EAM (force field) predicts that Pt4NiAu (P4/mmm) has a stiffness matrix element C44 of 53.76 GPa, a Hill-averaged Poisson ratio of 0.398, a longitudinal wave velocity of the polycrystalline aggregate of 3.779 km s⁻¹, a transverse elastic wave velocity in the polycrystal of 1.554 km s⁻¹ and a Debye temperature derived from elastic moduli of 214.0 K.
PBEsol predicts that TaNbSn (I4mm) has a minimum optical phonon frequency ω_min at the Γ point (imaginary modes negative) of 152.5 1/cm.